## monoclinic Mg4S2SeTe (space group P2/m, monoclinic)
PBEsol results
energy relative to the Cmmm ordering: -24.24 meV per atom

## WMo (space group R-3m)
PBE+rVV10L results
remark: doubtful: it includes the strain energy of another functional's geometry
energy relative to the Cmmm ordering: -2.081 meV per atom

## orthorhombic TeSe3 (space group Fmmm, orthorhombic)
LDA results
remark: doubtful: it includes the strain energy of another functional's geometry
energy relative to the Cmmm ordering: 26.54 meV per atom

## HfZr2TiN4 (space group P2/m)
PET-OMAD-S (machine-learned potential) results
energy relative to the Cmmm ordering: -17.52 meV per atom

## tetragonal WV (space group I4_1/amd, tetragonal)
PBE results
remark: doubtful: it includes the strain energy of another functional's geometry
energy relative to the Cmmm ordering: 5.016 meV per atom

## tetragonal TaHf (space group I4_1/amd, tetragonal)
PBEsol results
remark: doubtful: it includes the strain energy of another functional's geometry
energy relative to the Cmmm ordering: 0.080 meV per atom

## rhombohedral WTa (space group R-3m, rhombohedral)
PET-OMat-S (machine-learned potential) results
energy relative to the Cmmm ordering: -6.358 meV per atom

## Ge3SiO8 (space group Immm)
SevenNet-0 (machine-learned potential) results
energy relative to the Cmmm ordering: 3.632 meV per atom

## HfTi3O8 (space group Immm)
PBE+U results
energy relative to the Cmmm ordering: 1.137 meV per atom

## orthorhombic W2TeO9 (space group Imma, orthorhombic), Imma-ordered, unlike-pair fraction 67%
r2SCAN results
remark: doubtful: it includes the strain energy of another functional's geometry
energy relative to the Cmmm ordering: -11.43 meV per atom

## rhombohedral MoTa (space group R-3m, rhombohedral)
EAM (force field) results
energy relative to the Cmmm ordering: 5.615 meV per atom

## YScIn2N4 (space group P2/m)
PBEsol results
energy relative to the Cmmm ordering: -23.23 meV per atom